{"compound": "Yb(SeO3)F", "space_group": "P-1", "method": "DFT-r2SCAN", "electron density of states mass [m_e]": 12, "effective density of conduction states at 300 K [per cm³]": 1.1e+21, "distance to the next conduction band of its spin [eV]": 3.91, "hole mass [m_e]": 2.5, "hole density of states mass [m_e]": 3.8, "effective density of valence states at 300 K [per cm³]": 1.8e+20}
{"compound": "CoIn", "space_group": "P6/mmm", "method": "DFT-r2SCAN", "net magnetic moment [μB per atom]": 0.80}
{"compound": "tetragonal Ba2PdPt3Ga4", "space_group": "P-4m2, #115", "method": "DFT-r2SCAN", "quadrupole coupling size (Pd) [MHz]": 178, "highest NQR line (Pd) [MHz]": 53.4}
{"compound": "tetragonal Cs2TaI5Cl", "space_group": "I4mm, #107", "method": "DFT-HSE06", "calculated band gap [eV]": 1.30}
{"compound": "triclinic Li3MnV(PO4)2F2", "space_group": "P-1, #2", "method": "r2SCAN+U shifted to the HSE06 gap", "refractive index at long wavelengths": 1.68, "electronic permittivity": 2.81, "refractive index at 589 nm": 1.72, "birefringence at long wavelengths": 0.141, "birefringence at 589 nm": 0.214, "Abbe number": 10}
{"compound": "SrCa2Zn", "space_group": "P4mm", "method": "DFT-r2SCAN", "bulk modulus [GPa]": 21}
{"compound": "Tl3Ce2YSe6", "space_group": "C2/m", "method": "r2SCAN+rVV10", "mean electron effective mass [electron masses]": 13.00}
{"compound": "Li7NpO6", "space_group": "R3", "method": "DFT-r2SCAN", "sizes of spin moments (with spin-orbit coupling, Np) [μB]": 1.60, "net spin moment (with spin-orbit coupling) [μB per formula unit]": 1.78}
{"compound": "SrPd3As2", "space_group": "C2/m", "method": "DFT-r2SCAN", "volume [Å³ per atom]": 18.8}
{"compound": "Ni3PdZn4", "space_group": "R-3m", "method": "DFT-r2SCAN", "volume [Å³ per atom]": 12.2}
{"compound": "triclinic Li4CrSbPo2O12", "space_group": "P1, #1", "method": "DFT-r2SCAN", "hole mass (at 9° from [110]) [m_e]": 4.0, "hole mass (at 13° from [1−10]) [m_e]": 5.7, "hole mass (at 3° from the normal to the ab plane) [m_e]": 23}
{"compound": "rhombohedral LaAu3Al7", "space_group": "R-3c, #167", "method": "DFT-r2SCAN", "volume [Å³ per atom]": 18.5}